Calculations on the (100) facet of tetragonal Pd₅Si₂Y₂ (P4/mmm, tetragonal) (Y₂Pd₂ termination above Pd₃Si₂ and, on the other side, Pd₃Si₂ termination above Y₂Pd₂) with r2SCAN meta-GGA yield a mean specific surface energy of 1.74 J m⁻² and a half the trace of the mean surface stress tensor (tensile positive) of 1.6 N/m. With r2SCAN+rVV10, we obtain for the (101̄1) facet of hexagonal BiSbSc₂ (P6₃/mmc, hexagonal) (Sc termination above Sb and, on the other side, Bi termination above Sc and Sb) a mean specific surface energy of 1.12 J m⁻² and a half the trace of the mean surface stress tensor (tensile positive) of 0.4 N/m. With r2SCAN meta-GGA, we obtain for the (10-11) surface of Fe3Al13 (R3c) (ending in Al over FeAl3 and, on the other side, ending in 3 Al over Fe) a mean specific surface energy of 1.39 J m⁻² and a half the trace of the mean surface stress tensor (tensile positive) of 2.3 N/m. With r2SCAN meta-GGA, we obtain for the (101) facet of tetragonal AgCuHgS₄Si (I4̄, tetragonal) (a half-occupied layer of Hg termination above S) a mean specific surface energy of 0.38 J m⁻² and a half the trace of the mean surface stress tensor (tensile positive) of -0.2 N/m. With r2SCAN meta-GGA, we obtain for the (101̄1) facet of hexagonal Al₂₃V₄ (P6₃/mmc, hexagonal) (V termination above Al and, on the other side, Al termination above Al and 6 Al) a mean specific surface energy of 1.46 J m⁻² and a half the trace of the mean surface stress tensor (tensile positive) of 2.1 N/m. Calculations on the (102) surface of defect chalcopyrite CdGa2Se4 (I-4) (ending in CdGa2Se3 over Se and, on the other side, ending in Se over CdGa2Se3) with r2SCAN+rVV10 yield a mean specific surface energy of 0.63 J m⁻², an occupied surface-state level above the bulk VBM of 0.69 eV and a half the trace of the mean surface stress tensor (tensile positive) of 0.2 N/m. With r2SCAN+U, we obtain for the (101̄) facet of monoclinic O₉P₂Sr₂V (Cc, monoclinic) (2 O termination above O and, on the other side, 2 O termination above 2 O and Sr₂VOP₂) a mean specific surface energy of 0.63 J m⁻², an onset of empty surface states below the bulk CB edge of 0.54 eV and a half the trace of the mean surface stress tensor (tensile positive) of 1.1 N/m. With r2SCAN meta-GGA, we obtain for the (001) facet of orthorhombic C₂SiTa₄ (Cmcm, orthorhombic) (Ta termination above C and, on the other side, TaSi termination above Ta) a mean specific surface energy of 2.59 J m⁻² and a half the trace of the mean surface stress tensor (tensile positive) of 3.3 N/m. With r2SCAN meta-GGA, we obtain for the (100) facet of Heusler GeNi₂Zn (2 Ni termination above ZnGe and, on the other side, ZnGe termination above 2 Ni) a mean specific surface energy of 1.78 J m⁻² and a half the trace of the mean surface stress tensor (tensile positive) of 2.0 N/m. Calculations on the (111) facet of Heusler Pd₂SnY (Pd termination above Sn and, on the other side, Y termination above Pd) with r2SCAN meta-GGA yield a mean specific surface energy of 1.30 J m⁻² and a half the trace of the mean surface stress tensor (tensile positive) of 3.1 N/m. With r2SCAN meta-GGA, we obtain for the (10-10) surface of MnBe2 (P63/mmc) (ending in half a plane of Mn2Be over 2 Be and, on the other side, ending in half a plane of Mn2Be over Mn2Be) a mean specific surface energy of 2.62 J m⁻² and a half the trace of the mean surface stress tensor (tensile positive) of 0.2 N/m. With r2SCAN meta-GGA, we obtain for the (110) facet of famatinite-type Cu₃SbSe₄ (Se termination above 2 Cu and, on the other side, CuSbSe₂ termination above Se) a mean specific surface energy of 0.31 J m⁻² and a half the trace of the mean surface stress tensor (tensile positive) of 0.6 N/m. With r2SCAN meta-GGA, we obtain for the (01-12) surface of Mg5Ta3N8 (R-3m) (ending in Mg2Ta2N4 over Mg3TaN4 and, on the other side, ending in Mg3TaN4 over Mg2Ta2N4) a mean specific surface energy of 1.28 J m⁻² and a half the trace of the mean surface stress tensor (tensile positive) of 3.2 N/m. With r2SCAN meta-GGA, we obtain for the (100) surface of L12 FePd3 (Pm-3m) (ending in FePd over 2 Pd and, on the other side, ending in 2 Pd over FePd) a mean specific surface energy of 1.85 J m⁻² and a half the trace of the mean surface stress tensor (tensile positive) of 1.9 N/m. With r2SCAN+U, we obtain for the (011) facet of α-Cr₂O₄Sr (a half-occupied layer of O termination above Sr) a mean specific surface energy of 1.43 J m⁻², an occupied surface-state level above the bulk VBM of 0.94 eV, an onset of empty surface states below the bulk CB edge of 0.84 eV and a half the trace of the mean surface stress tensor (tensile positive) of 1.2 N/m. With r2SCAN meta-GGA, we obtain for the (110) surface of Ba3Pt2O7 (Cc) (ending in O over O and Ba2Pt2O3 and, on the other side, ending in 4 O over Pt) a mean specific surface energy of 0.92 J m⁻² and a half the trace of the mean surface stress tensor (tensile positive) of -0.6 N/m.